First-principles data

Formula & Symmetry & Method & Incompressibility [GPa] \\
\hline
AgHgVO$_{4}$ & Imma, no. 74 & r2SCAN & 60 \\
Ti$_{6}$GaC$_{5}$Sb & P2$_{1}$/m, no. 11 & r2SCAN & 187 \\
RbHgI$_{3}$ & P4/mmm, no. 123 & r²SCAN+rVV10 & 21 \\
Y$_{3}$SiC & Cmcm, no. 63 & r2SCAN & 85 \\
ordered SnSe$_{0.75}$S$_{0.25}$ & Pm, no. 6 & r²SCAN+rVV10 & 31 \\
Nd$_{8}$O$_{9}$Se$_{3}$ & P2$_{1}$/m, no. 11 & r2SCAN & 75 \\
Ni$_{16}$MnSi$_{7}$O$_{32}$ & P-42m, no. 111 & r²SCAN+U & 220 \\
CsIn$_{4}$As$_{3}$Se$_{2}$ & P-4m2, no. 115 & r²SCAN+rVV10 & 42 \\